HSE06 (on a learned potential's structures, which DFT didn't relax again where its forces were small, with any size correction from that potential's own relaxations, and in HSE06's lattice) gives cubic barium metatitanate (Pm3̄m) a 3D migration barrier of interstitial H (HSE06) of 0.399 eV.

a search for hops corrected in HSE06 (with a learned potential, which alone relaxed some or all structures) gives Fe₅CrP₆O₂₄ (R3) (remark: here with no correction for the supercell's size) a 3D migration barrier of interstitial H (HSE06) of 1.097 eV.

HSE06 (on a learned potential's structures, which DFT didn't relax again where its forces were small, with any size correction from that potential's own relaxations, and in HSE06's lattice) predicts that chromium(III) tantalate (I4₁md) has a 3D migration barrier of interstitial H (HSE06) of 1.122 eV.

HSE06 (on a learned potential's structures, which DFT didn't relax again where its forces were small, with any size correction from that potential's own relaxations, and in HSE06's lattice) gives AlVO4 (P-1) a 3D migration barrier of interstitial H (HSE06) of 0.777 eV.

a search for hops corrected in HSE06 (with a learned potential, which alone relaxed some or all structures) gives M'-gadolinium orthotantalate a 3D migration barrier of interstitial H (HSE06) of 1.026 eV.

a search for hops corrected in HSE06 (with a learned potential, which alone relaxed some or all structures) predicts that Zn3V2O8 (Cmce) has a 3D migration barrier of interstitial H (HSE06) of 0.791 eV.

a search for hops corrected in HSE06 (with a learned potential, which alone relaxed some or all structures) gives zircon-type tantalum orthoborate a 3D migration barrier of interstitial H (HSE06) of 0.969 eV.

HSE06 (on a learned potential's structures, which DFT didn't relax again where its forces were small, with any size correction from that potential's own relaxations, and in HSE06's lattice) gives α-trizinc diphosphate (C2/c) (remark: here with no correction for the supercell's size) a 3D migration barrier of interstitial H (HSE06) of 0.845 eV.

a search for hops corrected in HSE06 (with a learned potential, which alone relaxed some or all structures) gives V₂Ga₄O₉ (P3̄c1) a 3D migration barrier of interstitial H (HSE06) of 0.879 eV.

a search for hops corrected in HSE06 (with a learned potential, which alone relaxed some or all structures) predicts that In₅Y₃O₁₂ (Ia3̄d) has a 3D migration barrier of interstitial H (HSE06) of 0.591 eV.

HSE06 (on a learned potential's structures, which DFT didn't relax again where its forces were small, with any size correction from that potential's own relaxations, and in HSE06's lattice) predicts that calcite-type gallium orthoborate has a 3D migration barrier of interstitial H (HSE06) of 1.003 eV.